Fe3Ni2Rh2 (space group C2/m, no. 12)
functional: r2SCAN+SOC
magnetocrystalline anisotropy K: 0.40 MJ/m³
E_MAE: 0.044 meV per magnetic atom
μ₀H_a: 0.61 T
κ (magnetic hardness): 0.43
upper limit of the energy product: 511 kJ/m³

Ba4SrSn5O15 (space group P4/mmm, no. 123), holes
functional: HSE06+SOC
maximum power factor divided by relaxation time at 300 K: 14 ×10¹⁰ W/(m K² s)
maximum power factor divided by relaxation time at 600 K: 33 ×10¹⁰ W/(m K² s)
maximum power factor divided by relaxation time at 900 K: 49 ×10¹⁰ W/(m K² s)

SnV4O12 (space group C2, no. 5)
functional: r2SCAN
single-axis rms displacement u_rms (Sn, 0 K): 0.036 angstrom
single-axis rms displacement u_rms (V, 0 K): 0.044 angstrom
single-axis rms displacement u_rms (O, 0 K): 0.068 angstrom

Fd-3m ZrMo2(100) on I41md TaAs(001)
functional: r2SCAN+rVV10
interfacial work of separation: 3.09 J m-2
contact potential Vc: -0.41 eV

FeAuTe4 (space group C2/m, no. 12)
functional: r2SCAN
Curie point Tc: 237 K
magnetic transition temperature from mean-field theory (MFT): 298 K
Curie–Weiss θ: 298 K
Dsw: 397 meV Å²
exchange stiffness: 2.8 pJ/m

Ga3AsSe3 (space group Cm, no. 8)
functional: r2SCAN+rVV10
RMS atomic displacement (Ga, a axis, 298 K): 0.102 angstrom
u_rms(Ga) along b at 298 K: 0.102 angstrom
u_rms of Ga along c at 298 K: 0.103 angstrom
RMS atomic displacement (As, a axis, 298 K): 0.090 angstrom
u_rms(As) along b at 298 K: 0.095 angstrom
u_rms of As along c at 298 K: 0.093 angstrom

MgBe2Te3 (space group Cc, no. 9)
functional: r2SCAN and r2SCAN+rVV10
largest electro-optic tensor element rij: 0.47 pm/V
maximum electro-optic figure of merit n³r: 7.47 pm/V
maximum electro-optic figure of merit n³r/ε (ε along the field): 0.91 pm/V

Ca3P (space group P21/m, no. 11)
functional: r2SCAN+rVV10
(Vxx − Vyy)/Vzz at the P site: 0.22